Simulation summary

- HBr/Si(100) at a coverage of 6.8 HBr per nm² (starting from the clean p(2×2) buckled-dimer surface), recoil ejection of SiHBr2 from the surface, T = 0 K, supercell area 1.18 nm², one trajectory following a 3.642 eV outward normal recoil of the whole SiHBr<sub>2</sub> species, with its Si atom 1.29 Å deeper than the topmost atom and 1 Si–Si bond to the surface: r2SCAN molecular dynamics outward normal displacement Δz of SiHBr<sub>2</sub> at 27.19 fs 0.510 Å, outward normal displacement Δz of SiHBr<sub>2</sub> at 57.99 fs 1.02 Å, outward normal displacement Δz of SiHBr<sub>2</sub> at 95.39 fs 1.52 Å, outward normal displacement Δz of SiHBr<sub>2</sub> at 148.19 fs 2.00 Å, outward normal displacement Δz of SiHBr<sub>2</sub> at 297.79 fs 2.50 Å